crystal & space group & method & result \\
\hline
In3GaP4 & P-43m & DFT-PBEsol & theoretical density 4.668 g/cm³; average nearest-neighbour interatomic distance 2.442 Å; unit-cell parameter a 5.763 Å; mean interatomic distance between indium and its 4 nearest neighbouring atoms 2.534 Å; mean interatomic distance between gallium and its 4 nearest neighbouring atoms 2.387 Å \\
W$_3$V & Fm$\bar{3}$m, No. 225 & DFT-PBEsol & theoretical density 16.66 g/cm³; average nearest-neighbour interatomic distance 2.692 Å; unit-cell parameter a 6.217 Å; mean interatomic distance between vanadium and its 8 nearest neighbouring atoms 2.692 Å; mean interatomic distance between tungsten and its 8 nearest neighbouring atoms 2.692 Å \\
Bi$_2$PbSnFe$_{12}$ & P$\bar{6}$m2, No. 187 & DFT-PBEsol & theoretical density 10.26 g/cm³; average nearest-neighbour interatomic distance 2.513 Å; unit-cell parameter a 5.581 Å; cell length c 8.489 Å; mean interatomic distance between tin and its 12 nearest neighbouring atoms 2.788 Å; mean interatomic distance between lead and its 12 nearest neighbouring atoms 2.805 Å \\
Al$_4$Sb$_3$P & P$\bar{4}$3m, No. 215 & DFT-PBEsol & theoretical density 3.898 g/cm³; average nearest-neighbour interatomic distance 2.518 Å; unit-cell parameter a 5.989 Å; mean interatomic distance between phosphorus and its 4 nearest neighbouring atoms 2.439 Å; mean interatomic distance between antimony and its 4 nearest neighbouring atoms 2.649 Å \\
Zn$_3$CdMg$_2$O$_6$ & P31m, No. 157 & DFT-PBEsol & theoretical density 5.045 g/cm³; average nearest-neighbour interatomic distance 1.980 Å; unit-cell parameter a 5.732 Å; cell length c 5.242 Å; mean interatomic distance between cadmium and its 4 nearest neighbouring atoms 2.181 Å; mean interatomic distance between magnesium and its 4 nearest neighbouring atoms 1.954 Å \\
sodium orthotitanate (Na$_4$TiO$_4$) & P$\bar{1}$, No. 2 & DFT-PBEsol & theoretical density 2.679 g/cm³; average nearest-neighbour interatomic distance 2.052 Å; unit-cell parameter a 5.740 Å; b-axis lattice constant 5.754 Å; cell length c 8.681 Å; mean interatomic distance between titanium and its 4 nearest neighbouring atoms 1.830 Å \\
Ba5SrGaBiO2 & Pmm2 & DFT-r2SCAN & theoretical density 5.721 g/cm³; average nearest-neighbour interatomic distance 2.899 Å; unit-cell parameter a 5.329 Å; b-axis lattice constant 5.432 Å; cell length c 10.88 Å; mean interatomic distance between barium and its 2 nearest neighbouring atoms 2.713 Å \\
K$_3$RbSe$_2$Br$_6$Cl$_6$ & R3m, No. 160 & r²SCAN+D3(BJ) & theoretical density 3.348 g/cm³; average nearest-neighbour interatomic distance 2.689 Å; unit-cell parameter a 7.180 Å; cell length c 35.09 Å; mean interatomic distance between potassium and its 9 nearest neighbouring atoms 3.532 Å; mean interatomic distance between rubidium and its 9 nearest neighbouring atoms 3.540 Å \\